First-principles data

At the r2SCAN level, Sc7In3N2 [I4/mmm] (temperature: 300, grain: 20) (remark: without scattering by electrons; metallic, and in good metals electrons carry most of the heat; the lattice part leaves out scattering by electrons, so may be too high) shows a κ_L along the highest-κ direction at room temperature (r2SCAN, BTE) of 11.35 W/m·K, a κ_L (avg., isotopically pure, 300 K, r2SCAN-BTE) of 8.57 W/m·K, a κ_ph,a (300 K, r2SCAN BTE) of 11.35 W/m·K, a phonon thermal conductivity along b at room temperature from r²SCAN Boltzmann transport calculations of 11.35 W/m·K and a κ_L along c at room temperature (r2SCAN-BTE) of 2.94 W/m·K.